DFT results

compound	symmetry	case	theory	result
intermetallic VNi (116) surface	I4_1/amd	-	r2SCAN	work function 4.0 eV
K2MnO4	Pnma	(001) surface	the study of adsorption in HSE06+D4 (starting from r2SCAN's structures)	adsorption energy of H by HSE06+D4 -1.75 eV
AgAsSe	Pnma	-	r2SCAN	density 5.66 g/cm³; energy above competing phases 31 meV/atom; cohesive energy 2.84 eV/atom; states at Fermi level 0.07 per eV per atom
titanium niobium oxide Ti2NbO6	P4_2/mnm	-	r2SCAN	bulk modulus 227 GPa
lead copper sulfide PbCu2S2	Pnma	(100) surface plane	r2SCAN+rVV10	surface energy 0.6 J/m2
ScGa	Cmcm	no spin	r2SCAN+rVV10	density 4.83 g/cm³; cohesive energy 4.31 eV/atom; states at Fermi level 0.808 per eV per atom
RuTaO4	I41md	-	r2SCAN	calculated band gap 0.0 eV
Rb3LaSb2O6	P-3m1	-	r2SCAN	bulk modulus 37 GPa